DFT results

When FeNiTi₂O₆ (R3) is calculated with N12-SX, the largest on-site spin moment is 3.585 μ_B.

We ran optB86b-vdW on SrRh₂SiGe (P4/nmm) (remark: doubtful: it includes the strain energy of another functional's geometry) and found that its E_f is -0.78 eV atom⁻¹.

When GeBiTe₃ (P2₁/m) is calculated with r2SCAN+rVV10, the lattice parameter a is 7.209 Å, the lattice parameter b is 4.195 Å, the c-axis length is 10.42 Å and the conventional unit-cell parameter β is 99.25 degrees.

We ran PET-OMAD-S (machine-learned potential) on YAgCu (I4mm) and found that its minimum optical phonon frequency ω_min at the Γ point (imaginary modes negative) is 120.7 cm⁻¹.

When NaCaP (110) (F4̄3m) (14.2 Å thick film) is calculated with sX-LDA, the IP is 4.16 eV.

We ran DFT-HSE06 on the (100) surface of Nb2Rh5Pt5 (C2/m) (15.6 Å film) and found that its work function Φ is 4.56 eV.

We ran DFT-PBEsol on the point defect Hᵢ[0] in ordered WSe₀.₅Te₁.₅ (P3̄m1) (48-atom simulation cell, with respect to the elemental phases) (remark: doubtful: it includes the strain energy of another functional's geometry) and found that its energy of formation is 0.35 eV.

We ran DFT-PBEsol on ordered Cd₀.₅Hg₀.₅S (010) (Pmc2₁) (21.5 Å thick film) and found that its electron affinity is 5.20 eV.

When the point defect v_Te[0] (site 1 of 4) in ordered Cd₀.₇₅Zn₀.₂₅Te (Pmc2₁) (cell size N_atoms = 32) is calculated with DFT-r2SCAN, the mean outward relaxation of the nearest neighbours around the defect is -0.321 Å and the max. displacement of host atoms is 0.900 Å.

We ran DFT-r2SCAN on the (100) surface of Si2CSn (Fmm2) (12.8 Å film) and found that its IP is 4.93 eV.

We ran r2SCAN+rVV10 on Rh₄CoNi₅ (100) (C2/m) (12.8 Å thick film) and found that its work function Φ is 4.56 eV.

We ran DFT-r2SCAN on the (10-10) surface of Zr6GeSb2 (P-62m) (6.5 Å film) and found that its computed E_gap is 0.00 eV.

We ran r2SCAN+SOC on ZrInSn (001) (Cmcm) (8.3 Å thick film) and found that its density of states within about 0.2 eV of the Fermi energy is 0.677 states/eV per atom.

We ran DFT-PBEsol on a (101̄0)-oriented film of Sc₃Ga (slab thickness of about 11 Å) and found that its work function Φ is 3.29 eV.

We ran HISS on KNaPdS₂ (010) (Cmc2₁) (22.0 Å thick film) and found that its computed E_gap is 1.76 eV.

When Sr₆Pt₂Au (112̄0) (P3̄1m) (14.8 Å thick film) is calculated with DFT-PBEsol, the γ_surf is 0.64 J/m2.

We ran vdW-DF3-opt1 on MnP-type RhSb (001) (6.3 Å thick film) and found that its computed E_gap is 0.00 eV.

We ran rev-vdW-DF2 on the point defect v_N[0] (site 3 of 4) in Ga₃AlN₂P₂ (P1) (cell size N_atoms = 32) and found that its computed gap between the highest occupied and lowest unoccupied levels is 0.000 eV.

When the point defect Srᵢ[0] in Sr₃RhN₃ (P6₃/m) (cell size N_atoms = 28) is calculated with TM, the density of states within about 0.4 eV of the Fermi energy is 0.615 states/eV per atom.

When the (010) surface of Au3GaSn (P21/m) (8.4 Å film) is calculated with HSE12s+SOC, the computed E_gap is 0.00 eV.

When a neutral As-on-Ga antisite (site 1 of 3) in InGaAsSb (Pmm2) (24-atom cell, from the pure elements) is calculated with DFT-HSE06 (remark: doubtful: it includes the strain energy of another functional's geometry), the energy of formation is 1.85 eV.

We ran DFT-r2SCAN on Rb₂ReBr₆ (111) (Fm3̄m) (12.1 Å thick film) (remark: not the ground state) and found that its γ_surf is 0.08 J/m2.

We ran OFR2 on the point defect Al_Si (next to 5 Ni and 4 Pt) in PtNi₃Si₂ (P4mm) (1 out of 8) and found that its density of states within about 0.4 eV of the Fermi energy is 0.226 states/eV per atom.

When RbMgCrF₆ (112̄0) (P312) (7.8 Å thick film) is calculated with PBEsol+U, the total magnetic moment per atom is 0.33 Bohr magnetons per atom.